Computed values

Ac4RhPtBr2 [P2/m] was studied in r2SCAN+rVV10, where its imaginary dielectric function ε2 (interband only) at 3 eV equals 7.1 and its imaginary dielectric function ε2 (interband only) at 5 eV equals 6.0.
Within DFT-r2SCAN, tetragonal Ge2O7Tb2 is found to have a minimum Ge–O interatomic distance of 1.74 Å and a minimum Tb–O interatomic distance of 2.23 Å.